We ran r2SCAN on Sc5Pd2Pt5 [C2/m] and found that its nearest neighbours (Sc–Pt) is 2.58 Å, its nearest neighbours (Pt–Pt) is 2.79 Å and its nearest neighbours (Sc–Pd) is 2.80 Å.
We ran HSE06 on Cs2RbSiF7 [Cmmm] and found that its calculated least direct gap is 7.75 eV and its calculated band gap with spin-orbit coupling is 7.74 eV.
We ran r2SCAN on V6Mn5Si [Immm] and found that its site moments (Si) is -0.04 μB.
When YMnCoSi2 [I-4m2] is calculated with r2SCAN, the energy of formation is -0.67 eV per atom.
We ran r2SCAN on Sc2CSe [P6_3/mmc] and found that its energy of formation is -1.39 eV per atom.
We ran r2SCAN on Sc2RuIn2 [I4/mmm] and found that its plasma frequency is 4.05 eV, its rms Fermi velocity is 5.42 ×10⁵ m/s, its resistivity times mean free path is 19.7 ×10⁻¹⁶ Ω m², its lowest plasma frequency is 3.85 eV, its highest plasma frequency is 4.14 eV and its resistivity times mean free path along best axis is 18.3 ×10⁻¹⁶ Ω m².
When Mn5FeCo4 [P4/mmm] is calculated with r2SCAN, the field gradient Vzz (Fe) is -2.86 ×10²¹ V/m² and the field gradient's asymmetry (Fe) is 0.00.
When UI4Br [P-1] is calculated with r2SCAN+rVV10, the mean Bader charge (U) is 2.02 e, the mean Bader charge (I) is -0.39 e and the mean Bader charge (Br) is -0.47 e.
When Fe3Ir8 [C2/m] is calculated with r2SCAN, the magnetisation is 0.25 T and the spin polarisation at Fermi level is -10 %.
We ran r2SCAN on Pt7BiSb2 [I4/mmm] and found that its resistivity times mean free path along worst axis is 28.3 ×10⁻¹⁶ Ω m².
When K2PuF7 [C2/c] is calculated with r2SCAN+U, the electrons per atom (filled shells, F 2p) is 5.5 and the band centre from the valence band top (filled shells, F 2p) is -1.69 eV.
When C14H16N2 [P2_1/c] is calculated with r2SCAN+rVV10, the nearest neighbours (H–N) is 1.01 Å, the nearest neighbours (C–H) is 1.08 Å and the nearest neighbours (C–N) is 1.36 Å.